{"formula": "*CHCH(O)CHC → *CCHCH(C)O + *H over Ru(0001)", "xc": "rev-vdW-DF2", "remark": "this method missed its lab check", "transition-state energy relative to the adsorbed reactant [eV]": 0.37}